## zinc aluminum selenide (space group I-42m), (1 0 1) surface plane, 9.7 Å film
HSE results
EA: 3.65 eV

## hexagonal boron nitride, free-standing 2D crystal, 2 layers
rMGGAC results
EA: 0.66 eV
expt.: BN (cubic, F-43m): electron affinity -0.3 eV

## Fr5AuBr4 (space group I4/mmm), (100) surface, 10.3 Å film
GGA-PBEsol results
EA: 1.83 eV

## FrCdI3 (space group C2/m), (001) surface, 6.1 Å film
HSE results
EA: 2.36 eV

## HfZnN2 (space group P3m1), (11-20) surface plane, 8.1 Å film
HSE12 results
EA: 1.70 eV

## KInO2 (space group P63/mmc), (11-20) surface, 8.3 Å film
r²SCAN results
EA: 2.08 eV

## dicopper tin trisulfide (space group Fdd2), (0 1 0) surface plane, 17.1 Å film
r²SCAN results
EA: 4.85 eV

## potassium azide (space group R-3m), (11-20) surface plane, 8.3 Å film
r2SCAN+rVV10 results
EA: 0.72 eV

## Pd2TeSe6 (space group P-31m), (11-20) surface, 10.1 Å film
GGA-PBEsol results
EA: 4.80 eV

## K2RbP (space group Fm-3m), (1 1 0) surface plane, 11.2 Å film
r2SCAN+SOC results
EA: 1.85 eV

## SrZrO3 (space group C2/c), (110) surface, 11.1 Å film
r2SCAN+D3(BJ) results
EA: 2.07 eV

## lanthanum tantalate (space group I4_1/a), (0 0 1) surface plane, 5.7 Å film
GGA-PBEsol results
EA: 2.39 eV

## Mo4S5Se2Te, neutral Se vacancy (site 2 of 2) in a sheet, 36-atom cell
HISS results
remark: doubtful
EA: 4.19 eV

## Cd2Zn3S5 (space group C2), (100) surface, 17.6 Å film
HSE results
EA: 4.18 eV

## Zn2MgTe3 (space group I-4m2), (1 0 0) surface plane, 8.7 Å film
r²SCAN results
EA: 3.21 eV

## In4TlI5 (space group Immm), (1 0 0) surface plane, 4.8 Å film
r²SCAN results
EA: 2.40 eV

## CsMoTeO6 (space group P312), (11-20) surface, 10.7 Å film
GGA-PBEsol results
EA: 4.67 eV

## RbNa2AuO2 (space group Pnnm), (010) surface, 10.1 Å film
r2SCAN+SOC results
EA: 0.75 eV

## Cd4MgSe2Te3 (space group Cm), (0 1 0) surface plane, 4.5 Å film
r2SCAN+rVV10 results
EA: 3.40 eV

## MgZnO2 (space group Pmma), (100) surface, 6.4 Å film
vdW-DF2 results
EA: 3.42 eV

## BaTiF6, (11-20) film, about 7 Å thick
r²SCAN results
EA: 4.33 eV

## CuK2O2, slab cut parallel to the (110) plane, about 11 Å thick (on the ordered crystal's own axes), with Hg for the outermost Cu
SCAN+rVV10 results
EA: 3.56 eV

## MgC2, (110) film, about 14 Å thick, with Ge for the outermost C
TASK results
EA: 3.70 eV

## ZrHf2S4Se2, free-standing 2D crystal
HISS results
EA: 4.94 eV